DFT results

amorphous SiO2 with 1.4 free OH per nm², one impact of a neutral 50 eV Ar atom, incident at 75° from the normal, on a line that passes 1.57 Å from O 0.6 Å below the top and 1.87 Å from O 0.4 Å below the top, slab at 0 K, depths below the host's highest atom, negative above it / r²SCAN molecular dynamics (remark: one trajectory, not a mean; a learned potential made the glass) / gain in potential energy (at 23.7 fs): 5.33 eV / gain in potential energy (at 26.4 fs): 5.36 eV / gain in potential energy (at 40.4 fs): 6.90 eV / gain in potential energy (at 54.6 fs): 5.73 eV / gain in potential energy (at 64 fs): 5.86 eV / gain in potential energy (at 78.1 fs): 4.81 eV
TaN(100) slab (cubic polymorph), initially bare, with F surface coverage of 7.8 atoms per square nanometre, 0.77 nm² cell / r²SCAN+rVV10 (remark: r2SCAN+rVV10's magnetism here may be an artefact; the starting surface has a lower form) / work function: 6.34 eV / change in work function from the unmodified surface: 3.22 eV
amorphous Ga-Zn oxide (Ga:Zn = 2:1), O atom (bonded to 2 Ga and 1 Zn at 1.79 to 1.96 Å), defect-free, quenched sample 1 / r²SCAN (remark: such values missed their lab check; a learned potential made the glass) / quadrupole coupling C_Q of ¹⁷O: 5.86 MHz / field-gradient asymmetry η: 0.56
isolated slab with 3 metal-atom layers built from bulk P21/c Hf0.5Zr0.5O2 in the (-111) orientation, Hf and Zr in alternate planes, bare / r²SCAN+rVV10 (remark: the same calculation in HSE06 missed its lab check; the k-mesh can miss a band edge) / ionisation energy (from the bulk band edge, mean of both faces): 7.21 eV
gaseous NbI3 / r²SCAN-D4//PBE0-D3(BJ) / energy of the broken-symmetry singlet relative to the triplet: 21.2 kJ/mol
wurtzite AlN with 16.7% Zn and 16.7% Hf on the cation sublattice, (0001) film at -3% biaxial strain, one quasi-random Al32Zn8Hf8N48 cell / r²SCAN+rVV10 (remark: the same calculation in HSE06 missed its lab check) / calculated band gap (counting any defect levels): 2.13 eV
hydroxylated (-111) face of monoclinic-phase HfO2 with singly coordinated OH at 2.3 nm⁻² and bridging OH at 2.3 nm⁻², gain peak (mostly the symmetric C-O stretch of O bonded to C and Hf) in the infrared difference spectrum (after less before, reacting groups only, field normal to the surface, 20 cm-1 line width) of the step OH* + CF3COOH → O2CCF3* + H2O, 1.3 nm² cell / r²SCAN+rVV10 (remark: not checked against measurements; the product may have lower forms) / infrared intensity gained (per cell, as that of one line of the same height): 37 km/mol
reaction Ir(MeCp)(chd)* → Ir(cyclo[C(CH2)CHCHCHCH])(chd)* + H* on Ir(111) precovered with 5.0 O per nm², 1.61 nm² cell, chd: 1,3-cyclohexadiene / rev-vdW-DF2 (remark: this method missed its lab check on clean surfaces' barriers) / activation barrier from the adsorbed reactant: 0.79 eV / energy of the transition state less that on the clean surface, both relative to the gas: -0.01 eV
Si0.75Ge0.25(001) channel strained to Si with HfO2/SiO2 as gate dielectric, Si atom (bonded to 1 H at 1.46 Å and 3 O at 1.61 to 1.62 Å; bonded to the added H; 2.9 Å into the amorphous SiO2 from the SiO2/HfO2 interface nearest the channel's upper face) at interstitial H (charge -1; 2.2 Å into the amorphous SiO2 from the Si0.75Ge0.25/SiO2 interface at the channel's upper face) in a stack / PBEsol ΔSCF on HSE06 geometries (remark: atoms' shifts narrowly missed their lab check; one small model of the interface; the alloy is an ordered stand-in; includes a wider rearrangement of the stack; atoms move off their sites; without the defect, a final state kept from drawing electrons into an empty level; the frozen core made Si's shifts 12% too large in test molecules) / core-level Si 2p binding-energy shift (relative to the same atom without the defect): -0.33 eV / initial-state part of the Si 2p shift (relative to the same atom without the defect): -0.36 eV / final-state (screening) part of the Si 2p shift (relative to the same atom without the defect): 0.03 eV
α-Al2O3 [R-3c], C on Al's site next to a vacancy of Al, charge +3, spin 5/2, about C1 symmetry, nucleus: O with 4 Al at 1.87 to 1.98 Å, 4.9 Å from the atom with the most spin, mean of 2 alike / r²SCAN on HSE06 geometries (remark: in a test radical the isotropic part was over 25% off the all-electron value) / isotropic ¹⁷O hyperfine coupling a: -6.36 MHz / axial ¹⁷O hyperfine coupling b (A∥ = a + 2b): -5.07 MHz
interstitial H in amorphous In2O3, 180-atom sample no. 4, Fermi level at the conduction band minimum, against ½H2 / DD-PBE0 (remark: a learned potential made the glass; the activation energy is too high, to judge by measurements) / lowest formation energy plus long-range migration barrier (charge +1): -0.07 eV
wurtzite GaN with Zn on 12.5% of the cation sites and Si on 12.5% of the cation sites, stress-free, one quasi-random Ga36Zn6Si6N48 cell / r²SCAN+rVV10 (remark: not checked against measurements) / electromechanical coupling kt²: 1.4 %
aqueous conversion of [Fe(C3H2O4)(H2O)4]⁺ (octahedral, sextet, ligand bound by 2 carboxyl O) to [Fe(C3H3O4)(OH)(H2O)4]⁺ (octahedral, sextet, ligand bound by 1 carboxyl O, protonated at carboxyl O), balanced by liquid water; ligand, in any protonation state: malonate / ωB97M-V/SMD//B3LYP-D4 with 12 explicit outer waters and a learned potential's vibrations (remark: not checked against measurements; unsure by about 10 kJ/mol) / standard Gibbs energy change at 25 °C: 31.0 kJ/mol
Nb [Im-3m], free-standing 1.52 nm diameter [100] nanowire, 33 atoms per repeat / r²SCAN (remark: not checked against measurements; magnetic here, unlike the bulk, perhaps spuriously) / excess energy over the bulk crystal (0 K): 0.710 eV/atom / excess energy per nominal surface area (0 K): 2.37 J/m²
an extra H atom in amorphous Pd78Cu6Si16, in one cell, at the most stable site, with nearby atoms Pd 1.80, Pd 1.84, Pd 1.92, Pd 1.99 Å away / r²SCAN (remark: a learned potential made the glass) / vibrational frequency of H in the fixed host (lowest of three modes): 532 cm⁻¹ / vibrational frequency of H in the fixed host (middle of three modes): 762 cm⁻¹ / vibrational frequency of H in the fixed host (highest of three modes): 882 cm⁻¹
gaseous RhCl⁻, doublet, anion of: rhodium monochloride / ωB97M-V//ωB97X-D3(BJ) (remark: spin-contaminated) / electronic energy of the quartet relative to the doublet: 0.23 eV
OH⁺ + CF3 + 2e⁻ fragmentation channel of gas-phase CF3OH under electron impact, parent molecule: trifluoromethanol / PBE0-D3(BJ)//ωB97X-D3(BJ) / thermochemical threshold energy at 0 K: 17.67 eV
gas-phase reaction e + SiCl3(OSiH3) → SiCl3 + SiH3O⁺ + 2e with rearrangement of the cation / B2GP-PLYP-D3(BJ)//ωB97X-D3(BJ) (remark: not checked against measurements) / thermochemical threshold energy at 0 K: 11.93 eV
Rh-site Co at the [1-10] symmetric tilt Σ3 (111) grain boundary in CsCl-type RhAl, one solute atom per 0.61 nm² / GGA-PBEsol (remark: not checked against measurements) / segregation energy from a substitutional site in bulk RhAl (negative if bound) (most stable site): 0.10 eV
gaseous Mo(PhEt)(CO), name: carbonyl(ethylbenzene)molybdenum / ωB97X-D3(BJ) / Hirshfeld charge on the Mo atom: 0.38 e / Hirshfeld charge on the ethylbenzene ligand: -0.20 e / Hirshfeld charge on the carbonyl ligand: -0.18 e
oxygen interstitial (O_i) in low-density amorphous InGaZnO4, density 5.53 g/cc, at a site where it rests at charge 0 as a peroxide ion, with O bonded to Zn at 2.06 Å, Ga at 2.23 Å, In at 2.43 Å, and O bonded to Zn at 2.03 Å, In at 2.19 Å / HSE (remark: a learned potential made the glass; not checked against measurements, and a related check on crystals missed; a single hole may be bound too weakly; one site in one model) / transition level below conduction band (0/-1): 0.90 eV / transition level below conduction band (-1/-2): 0.92 eV / transition level above valence band (0/-1): 1.77 eV / transition level above valence band (-1/-2): 1.75 eV
MoZrSi [No. 62], r2SCAN structure, axes b < a < c / PBEsol + Boltzmann transport with a constant relaxation time (remark: the same calculation in r2SCAN missed its lab check on Hall coefficients for a constant mean free path; a component's sign depends on the scattering that is assumed) / ordinary weak-field Hall coefficient at 295 K (negative if electron-like) (field along a): -1.10 ×10⁻¹⁰ m³/C / ordinary weak-field Hall coefficient at 295 K (negative if electron-like) (field along b): -6.25 ×10⁻¹⁰ m³/C / ordinary weak-field Hall coefficient at 295 K (negative if electron-like) (field along c): -1.35 ×10⁻¹⁰ m³/C / ordinary weak-field Hall coefficient at 295 K (negative if electron-like) (averaged over directions): -2.90 ×10⁻¹⁰ m³/C
CH3CH2C adsorbed on Si/Ti-terminated C54-TiSi2(131) (axes a < b < c) / optB88-vdW//rev-vdW-DF2 (remark: the same calculation in rev-vdW-DF2 missed its lab check) / formation energy (against CH4(g) and H2(g)): 1.72 eV
gas-phase dissociation AlF3(CO)⁻ → AlF2(CO)⁻ (as loosely held pieces) + F / ωB97M-V//ωB97X-D3(BJ) (remark: not checked against measurements) / dissociation energy at 0 K: 6.27 eV